Relaxed structures from a DFT study of Ge on Al's site at the Al core of the 90° Shockley partial in AlSb (F-43m)

They can include metastable forms and reference structures, such as a clean host or a free molecule. Learned potentials proposed many of the starting structures, and made any amorphous part.

The defect in the dipole's cell (Al287GeSb288, charge -1), relaxed in r2SCAN:
576
Lattice="21.3824 -21.4636 0.0156 23.9224 21.4636 -0.0279 0 0 17.4789" pbc="T T T"
Sb 22.245 -18.343 0.025
Al 24.737 -17.438 0.028
Sb 17.067 -14.751 0.024
Sb 24.626 -14.764 0.017
Al 19.592 -13.855 0.025
Al 27.108 -13.827 0.012
Sb 11.959 -11.188 0.029
Sb 19.56 -11.172 0.018
Sb 27.071 -11.171 0.006
Al 14.495 -10.27 0.005
Al 22.086 -10.281 0.014
Sb 29.575 -7.661 -0.001
Sb 22.122 -7.602 0.015
Al 32.085 -6.838 0.021
Al 9.376 -6.677 0.027
Al 17.094 -6.695 0.008
Al 24.646 -6.701 0.009
Sb 32.117 -4.208 0.02
Sb 39.428 -4.059 0.044
Sb 9.283 -3.989 0.031
Sb 17.227 -4.016 0.003
Sb 24.773 -4.024 0.009
Al 4.173 -3.125 0.024
Al 19.796 -3.127 0.006
Al 27.299 -3.11 0
Sb 34.187 -0.661 0.003
Sb 20.166 -0.465 0.005
Sb 41.561 -0.458 0.019
Al 1.246 0.451 0.032
Sb 8.29 3.134 -0.002
Sb 23.037 3.125 0.002
Sb 38.579 3.078 0.028
Sb 15.652 3.257 0.006
Al 25.581 4.03 0.001
Al 41.092 4.027 0.01
Al 18.144 4.089 0.006
Sb 33.335 6.609 0.022
Sb 18.206 6.742 0.006
Sb 25.697 6.709 0.002
Al 20.709 7.626 0
Al 28.238 7.589 0.006
Al 35.873 7.558 0.012
Sb 20.726 10.292 0.004
Sb 28.272 10.275 0.004
Al 15.716 11.141 0.019
Al 23.232 11.191 -0.003
Al 30.806 11.165 0.016
Sb 23.186 13.865 -0.004
Sb 30.776 13.856 0.003
Al 18.156 14.739 0.012
Al 25.697 14.758 -0.005
Sb 25.583 17.434 -0.011
Al 20.514 18.336 0.004
Al 34.574 -3.262 0.088
Sb 3.808 -0.454 0.094
Al 38.987 0.391 0.132
Al 8.633 0.458 0.08
Al 33.319 3.884 0.055
Sb 15.679 13.797 0.051
Al 15.118 0.67 0.319
Al 12.754 0.685 1.391
Sb 13.321 -3.885 2.018
Al 13.258 -6.599 2.121
Al 26.433 0.464 2.144
Sb 11.949 3.178 2.064
Al 9.478 7.633 2.121
Sb 18.487 -18.327 2.21
Al 20.992 -17.425 2.212
Sb 20.872 -14.75 2.205
Sb 28.366 -14.72 2.177
Al 15.753 -13.892 2.21
Al 23.38 -13.857 2.202
Sb 15.75 -11.185 2.198
Sb 23.339 -11.182 2.196
Sb 30.834 -11.182 2.164
Al 33.356 -10.357 2.184
Al 18.289 -10.28 2.205
Al 25.846 -10.277 2.196
Al 10.696 -10.244 2.216
Sb 33.343 -7.718 2.185
Sb 18.33 -7.59 2.21
Sb 25.871 -7.608 2.193
Sb 10.709 -7.525 2.208
Al 35.811 -6.763 2.247
Al 20.874 -6.703 2.202
Al 28.384 -6.724 2.183
Sb 28.48 -4.053 2.182
Sb 5.495 -4 2.215
Sb 21.006 -4.022 2.209
Al 30.992 -3.176 2.181
Al 15.971 -3.069 2.166
Al 23.551 -3.114 2.192
Al 38.216 -3.055 2.221
Sb 31.329 -0.508 2.167
Sb 37.572 -0.474 2.212
Sb 23.877 -0.445 2.194
Al 19.046 0.448 2.224
Al 42.814 0.465 2.172
Sb 4.604 3.114 2.195
Sb 19.305 3.12 2.192
Sb 26.839 3.126 2.182
Al 37.201 3.877 2.212
Al 21.816 4.031 2.191
Al 29.431 3.983 2.179
Al 7.054 4.087 2.164
Al 14.395 4.162 2.154
Sb 37.141 6.605 2.192
Sb 21.931 6.707 2.186
Sb 29.511 6.678 2.186
Sb 14.459 6.799 2.185
Al 32.074 7.537 2.214
Al 16.972 7.622 2.19
Al 24.448 7.614 2.186
Sb 16.975 10.276 2.197
Sb 24.485 10.293 2.185
Sb 32.097 10.254 2.197
Al 19.47 11.18 2.187
Al 27.009 11.189 2.186
Sb 19.423 13.845 2.185
Sb 26.98 13.872 2.183
Al 21.917 14.75 2.181
Al 29.505 14.779 2.189
Sb 21.799 17.419 2.173
Al 24.287 18.327 2.173
Sb 23.958 21.001 2.176
Sb 35.783 -4.105 2.297
Al 8.019 -3.049 2.256
Sb 16.55 -0.45 2.265
Al 5.111 0.461 2.263
Sb 34.577 2.973 2.27
Sb 7.718 -0.373 2.428
Al 33.951 0.331 2.426
Sb 12.765 -0.406 3.921
Al 39.067 0.415 4.195
Sb 14.502 -7.517 4.345
Sb 32.093 -4.258 4.342
Al 12.156 -3.004 4.264
Al 30.088 0.434 4.282
Sb 15.559 3.115 4.315
Al 10.738 4.128 4.274
Sb 10.728 6.78 4.293
Sb 22.254 -18.336 4.396
Al 24.748 -17.432 4.397
Sb 24.631 -14.762 4.385
Sb 17.077 -14.75 4.388
Al 19.601 -13.856 4.388
Al 27.126 -13.86 4.378
Sb 11.959 -11.192 4.394
Sb 19.567 -11.176 4.384
Sb 27.078 -11.196 4.374
Al 22.091 -10.284 4.382
Al 29.583 -10.324 4.354
Al 14.483 -10.233 4.371
Sb 29.576 -7.674 4.363
Sb 22.127 -7.607 4.381
Al 32.097 -6.886 4.363
Al 17.067 -6.659 4.392
Al 24.646 -6.702 4.377
Al 9.45 -6.552 4.396
Sb 39.47 -4.061 4.365
Sb 17.163 -3.97 4.402
Sb 24.771 -4.028 4.375
Sb 9.481 -3.817 4.402
Al 4.146 -3.136 4.389
Al 19.755 -3.106 4.39
Al 27.295 -3.13 4.364
Sb 3.79 -0.463 4.386
Sb 27.573 -0.459 4.356
Sb 41.628 -0.452 4.356
Al 15.267 0.43 4.414
Al 1.261 0.459 4.372
Al 22.685 0.461 4.409
Sb 23.043 3.128 4.376
Sb 30.674 3.072 4.387
Sb 38.599 3.086 4.375
Sb 8.247 3.258 4.367
Al 18.063 4.014 4.366
Al 25.587 4.035 4.364
Al 41.109 4.032 4.362
Sb 33.334 6.601 4.419
Sb 18.175 6.687 4.37
Sb 25.707 6.718 4.367
Al 13.224 7.65 4.367
Al 20.682 7.592 4.369
Al 28.248 7.609 4.363
Al 35.875 7.552 4.375
Sb 13.217 10.292 4.372
Sb 20.712 10.264 4.366
Sb 28.294 10.302 4.366
Al 15.727 11.149 4.378
Al 23.218 11.174 4.37
Al 30.832 11.212 4.37
Sb 15.7 13.8 4.388
Sb 23.177 13.849 4.365
Sb 30.839 13.922 4.366
Al 18.177 14.739 4.369
Al 25.686 14.745 4.366
Sb 25.566 17.42 4.36
Al 20.552 18.339 4.36
Al 34.527 -3.307 4.517
Sb 20.13 -0.444 4.47
Al 33.319 3.875 4.452
Al 8.827 0.67 4.713
Sb 34.085 -0.684 5.005
Al 11.191 0.663 5.778
Sb 31.435 -0.658 6.297
Sb 11.923 3.172 6.432
Sb 30.837 -11.175 6.539
Sb 13.308 -3.888 6.54
Al 30.987 -3.281 6.518
Al 38.245 -3.165 6.549
Sb 38.014 -0.481 6.458
Al 42.85 0.471 6.53
Al 14.415 4.047 6.511
Al 29.397 4.021 6.542
Sb 14.446 6.711 6.532
Al 9.484 7.633 6.493
Al 19.469 11.156 6.549
Sb 19.434 13.821 6.54
Sb 26.968 13.852 6.55
Al 29.49 14.751 6.545
Sb 21.814 17.422 6.544
Sb 18.477 -18.328 6.582
Al 20.99 -17.43 6.584
Sb 20.869 -14.753 6.577
Sb 28.368 -14.714 6.577
Al 23.381 -13.861 6.573
Al 15.797 -13.841 6.569
Sb 23.338 -11.185 6.569
Sb 15.767 -11.147 6.555
Al 18.306 -10.268 6.566
Al 25.847 -10.285 6.559
Al 33.347 -10.318 6.568
Al 10.696 -10.244 6.575
Sb 33.342 -7.673 6.572
Sb 18.344 -7.587 6.561
Sb 25.87 -7.616 6.561
Sb 10.705 -7.528 6.576
Al 35.851 -6.832 6.603
Al 20.885 -6.701 6.564
Al 28.385 -6.747 6.551
Al 13.252 -6.598 6.551
Sb 35.827 -4.187 6.643
Sb 28.465 -4.083 6.55
Sb 5.468 -4.035 6.564
Sb 21.018 -4.026 6.56
Al 7.978 -3.071 6.566
Al 23.563 -3.116 6.561
Al 15.92 -3.034 6.607
Sb 23.913 -0.451 6.578
Al 4.895 0.451 6.616
Al 18.817 0.457 6.637
Al 26.439 0.48 6.554
Sb 4.603 3.127 6.569
Sb 19.272 3.112 6.558
Sb 26.825 3.141 6.556
Al 21.799 4.019 6.555
Al 37.303 4 6.568
Al 7.067 4.092 6.575
Sb 21.922 6.698 6.555
Sb 29.498 6.706 6.556
Sb 37.198 6.693 6.56
Al 16.949 7.596 6.55
Al 24.444 7.6 6.552
Al 32.055 7.577 6.571
Sb 16.967 10.256 6.558
Sb 24.48 10.279 6.553
Sb 32.088 10.281 6.56
Al 27.004 11.171 6.553
Al 21.923 14.748 6.552
Al 24.303 18.335 6.551
Sb 24.016 21.017 6.558
Sb 7.381 -0.45 6.664
Sb 34.763 3.063 6.653
Sb 16.199 -0.362 6.782
Al 35.55 0.473 6.898
Sb 11.156 -0.426 8.295
Al 11.793 -3.026 8.626
Al 30.363 0.443 8.594
Al 10.748 4.117 8.618
Al 27.126 -13.816 8.75
Sb 27.096 -11.153 8.746
Al 14.494 -10.256 8.746
Al 29.607 -10.275 8.724
Sb 14.533 -7.555 8.72
Sb 29.628 -7.611 8.737
Al 17.091 -6.689 8.749
Al 24.654 -6.696 8.746
Sb 32.203 -4.078 8.747
Sb 39.484 -4.118 8.717
Sb 17.221 -4.011 8.741
Sb 24.788 -4.017 8.745
Al 27.322 -3.112 8.732
Sb 27.761 -0.451 8.662
Sb 41.679 -0.465 8.723
Al 39.162 0.432 8.65
Al 22.691 0.462 8.747
Sb 8.311 3.121 8.724
Sb 23.033 3.129 8.744
Sb 30.709 3.105 8.699
Sb 15.638 3.259 8.733
Al 25.578 4.033 8.743
Al 41.114 4.037 8.746
Al 18.132 4.089 8.743
Sb 18.204 6.744 8.739
Sb 25.693 6.711 8.744
Sb 10.719 6.765 8.674
Al 13.226 7.613 8.711
Al 20.707 7.627 8.74
Al 28.235 7.589 8.748
Al 35.878 7.571 8.741
Sb 13.218 10.26 8.721
Sb 20.725 10.293 8.742
Sb 28.268 10.275 8.745
Al 15.727 11.122 8.749
Al 23.232 11.188 8.74
Al 30.802 11.167 8.749
Sb 23.189 13.862 8.739
Sb 30.772 13.856 8.739
Al 18.189 14.687 8.726
Al 25.7 14.756 8.738
Sb 25.588 17.432 8.737
Al 20.556 18.317 8.73
Sb 22.257 -18.337 8.773
Al 24.75 -17.431 8.767
Sb 24.64 -14.754 8.759
Sb 17.073 -14.743 8.76
Al 19.599 -13.85 8.762
Sb 11.96 -11.177 8.765
Sb 19.565 -11.167 8.756
Al 22.091 -10.276 8.752
Sb 22.129 -7.597 8.753
Al 9.37 -6.673 8.763
Al 32.143 -6.749 8.752
Sb 9.279 -3.99 8.765
Al 4.178 -3.126 8.767
Al 19.79 -3.122 8.75
Sb 20.153 -0.459 8.755
Al 8.67 0.437 8.801
Al 1.271 0.458 8.807
Sb 38.597 3.082 8.76
Al 33.324 3.939 8.778
Sb 33.333 6.647 8.751
Sb 15.702 13.773 8.775
Al 34.733 -3.289 8.882
Sb 3.821 -0.455 8.864
Al 15.088 0.675 9.078
Sb 35.285 -0.678 9.339
Al 12.711 0.688 10.148
Sb 37.869 -0.659 10.712
Sb 13.316 -3.864 10.773
Sb 11.947 3.196 10.786
Sb 20.874 -14.745 10.944
Sb 28.37 -14.728 10.919
Al 15.755 -13.889 10.945
Al 23.384 -13.851 10.938
Sb 15.751 -11.182 10.935
Sb 23.346 -11.176 10.934
Sb 30.829 -11.173 10.907
Al 33.349 -10.352 10.919
Al 18.291 -10.279 10.943
Al 25.854 -10.269 10.931
Sb 33.335 -7.709 10.925
Sb 18.334 -7.588 10.947
Sb 25.886 -7.598 10.929
Sb 10.71 -7.521 10.943
Al 20.879 -6.7 10.939
Al 28.4 -6.71 10.92
Al 13.257 -6.584 10.873
Sb 21.017 -4.018 10.943
Sb 28.506 -4.036 10.918
Al 38.266 -3.298 10.923
Al 31.026 -3.166 10.932
Al 15.972 -3.073 10.91
Al 23.566 -3.109 10.929
Sb 31.336 -0.492 10.856
Sb 23.934 -0.443 10.92
Al 26.515 0.456 10.878
Al 42.803 0.473 10.93
Sb 4.612 3.115 10.938
Sb 19.3 3.123 10.93
Sb 26.852 3.125 10.915
Al 37.187 3.888 10.931
Al 21.814 4.035 10.933
Al 29.442 3.975 10.926
Al 7.068 4.074 10.877
Al 14.396 4.166 10.883
Sb 37.139 6.613 10.923
Sb 21.927 6.712 10.93
Sb 29.516 6.673 10.923
Sb 14.46 6.801 10.919
Al 9.474 7.643 10.854
Al 16.975 7.618 10.927
Al 24.447 7.614 10.93
Sb 16.978 10.269 10.937
Sb 24.483 10.293 10.929
Sb 32.095 10.269 10.933
Al 19.473 11.173 10.93
Al 27.008 11.188 10.929
Sb 19.426 13.838 10.933
Sb 26.98 13.872 10.929
Al 21.919 14.745 10.926
Al 29.506 14.777 10.93
Sb 21.799 17.416 10.924
Al 24.287 18.327 10.919
Sb 23.944 21 10.934
Sb 18.491 -18.322 10.952
Al 21 -17.42 10.954
Al 10.698 -10.239 10.953
Al 35.84 -6.879 11
Sb 5.497 -3.999 10.96
Al 8.023 -3.054 10.991
Sb 16.526 -0.451 11.018
Al 5.123 0.464 11.026
Al 19.029 0.451 10.975
Sb 34.541 3.046 11.007
Al 32.07 7.557 10.951
Sb 35.816 -4.242 11.082
Sb 7.75 -0.37 11.171
Al 33.821 0.448 11.219
Sb 12.741 -0.391 12.72
Al 12.132 -3.015 13.025
Sb 41.494 -0.459 13.048
Sb 15.564 3.121 13.045
Al 10.744 4.154 12.973
Sb 10.724 6.796 13.033
Sb 22.255 -18.335 13.139
Al 24.749 -17.427 13.134
Sb 17.066 -14.76 13.126
Sb 24.628 -14.757 13.124
Al 19.593 -13.862 13.126
Al 27.124 -13.856 13.113
Sb 11.963 -11.187 13.131
Sb 19.565 -11.181 13.121
Sb 27.079 -11.191 13.113
Al 22.09 -10.286 13.118
Al 29.582 -10.313 13.097
Al 14.487 -10.233 13.11
Sb 29.578 -7.66 13.106
Sb 22.132 -7.607 13.116
Sb 14.509 -7.518 13.084
Al 32.097 -6.859 13.107
Al 17.074 -6.662 13.13
Al 24.652 -6.698 13.111
Al 9.451 -6.57 13.137
Sb 32.111 -4.225 13.103
Sb 17.176 -3.973 13.138
Sb 24.787 -4.024 13.108
Sb 9.471 -3.834 13.142
Al 4.142 -3.138 13.132
Al 19.768 -3.107 13.125
Al 27.314 -3.118 13.105
Sb 3.774 -0.466 13.131
Sb 27.655 -0.453 13.102
Al 30.216 0.398 13.103
Al 38.895 0.436 13.051
Al 1.236 0.458 13.131
Al 22.715 0.458 13.131
Sb 23.052 3.126 13.11
Sb 30.687 3.068 13.135
Sb 38.559 3.105 13.107
Sb 8.258 3.28 13.114
Al 18.073 4.018 13.108
Al 25.598 4.027 13.104
Al 41.097 4.019 13.099
Sb 18.172 6.69 13.114
Sb 25.711 6.711 13.106
Al 13.226 7.646 13.102
Al 20.68 7.597 13.115
Al 28.254 7.599 13.106
Al 35.877 7.559 13.116
Sb 13.213 10.287 13.107
Sb 20.707 10.271 13.117
Sb 28.295 10.294 13.107
Al 15.732 11.114 13.131
Al 23.216 11.176 13.115
Al 30.833 11.206 13.115
Sb 23.171 13.851 13.115
Sb 30.837 13.916 13.108
Al 18.176 14.711 13.127
Al 25.682 14.746 13.11
Sb 25.558 17.421 13.108
Al 20.534 18.336 13.101
Sb 39.464 -4.087 13.159
Al 34.561 -3.291 13.237
Sb 20.154 -0.445 13.196
Al 15.271 0.448 13.178
Al 33.301 3.933 13.206
Sb 33.328 6.641 13.158
Sb 15.707 13.756 13.164
Al 8.773 0.705 13.473
Sb 34.144 -0.677 13.583
Ge 11.131 0.696 14.542
Sb 31.494 -0.649 15.209
Sb 11.899 3.194 15.153
Al 9.478 7.63 15.237
Sb 18.455 -18.336 15.32
Al 20.973 -17.438 15.32
Sb 20.857 -14.759 15.316
Sb 28.36 -14.708 15.315
Al 23.37 -13.865 15.312
Al 15.797 -13.844 15.312
Sb 15.77 -11.152 15.292
Sb 23.331 -11.189 15.307
Sb 30.83 -11.181 15.28
Al 10.698 -10.252 15.319
Al 18.308 -10.272 15.305
Al 25.839 -10.285 15.295
Al 33.341 -10.328 15.303
Sb 33.323 -7.688 15.311
Sb 18.349 -7.591 15.299
Sb 25.863 -7.616 15.299
Sb 10.709 -7.534 15.319
Al 35.827 -6.835 15.35
Al 20.89 -6.704 15.3
Al 28.376 -6.738 15.293
Al 13.258 -6.613 15.292
Sb 28.461 -4.072 15.296
Sb 5.465 -4.04 15.305
Sb 21.026 -4.029 15.295
Sb 13.325 -3.898 15.271
Al 30.987 -3.267 15.296
Al 38.191 -3.174 15.33
Al 7.98 -3.095 15.307
Al 23.571 -3.118 15.295
Al 15.94 -3.04 15.344
Sb 23.93 -0.455 15.303
Sb 37.928 -0.496 15.318
Al 42.719 0.449 15.278
Al 4.899 0.458 15.339
Al 26.46 0.469 15.288
Sb 4.601 3.131 15.306
Sb 19.28 3.112 15.297
Sb 26.833 3.134 15.296
Al 14.441 4.018 15.257
Al 21.808 4.017 15.291
Al 29.409 4.005 15.301
Al 37.279 4.01 15.328
Al 7.06 4.103 15.325
Sb 14.428 6.689 15.273
Sb 21.926 6.697 15.294
Sb 29.503 6.694 15.299
Sb 37.196 6.699 15.302
Al 16.94 7.579 15.3
Al 24.448 7.598 15.291
Al 32.057 7.573 15.331
Sb 16.96 10.241 15.318
Sb 24.482 10.278 15.293
Sb 32.089 10.278 15.307
Al 19.458 11.161 15.303
Al 27.006 11.168 15.292
Sb 19.416 13.831 15.315
Sb 26.969 13.85 15.289
Al 29.492 14.746 15.288
Al 21.907 14.756 15.297
Sb 21.786 17.434 15.297
Al 24.279 18.339 15.292
Sb 23.925 21.015 15.285
Sb 35.779 -4.196 15.395
Sb 7.394 -0.464 15.409
Al 18.845 0.455 15.366
Sb 34.746 3.088 15.364
Sb 16.23 -0.368 15.516
Al 35.461 0.487 15.517
Sb 11.123 -0.418 17.035
Al 11.806 -3.051 17.343
Sb 27.69 -0.45 17.448
Al 30.289 0.398 17.39
Al 10.735 4.098 17.394
Sb 10.719 6.752 17.411
Al 29.581 -10.312 17.466
Sb 14.539 -7.572 17.455
Al 22.697 0.459 17.469
Sb 30.697 3.07 17.462
Al 13.225 7.607 17.456
Sb 13.215 10.254 17.458
